r2SCAN molecular dynamics gives the recoil ejection of SiCl3 from the surface of initially bare Si(100), with buckled dimers (p(2×2)), then modified (added Cl: 10.2 per nm²) (kick along the outward normal to the group SiCl3 as a whole, which has 1 Si-Si bond to the surface and whose Si lies 1.03 Å below the highest atom, 1.18 nm² cell at 0 K) (remark: not checked against measurements) an estimated kinetic energy of outward center-of-mass motion of escaped SiCl₃ for a recoil of 3.347 eV of 0.08 eV, an estimated kinetic energy of outward center-of-mass motion of escaped SiCl₃ for a recoil of 3.579 eV of 0.28 eV and an estimated kinetic energy of outward center-of-mass motion of escaped SiCl₃ for a recoil of 3.929 eV of 0.60 eV.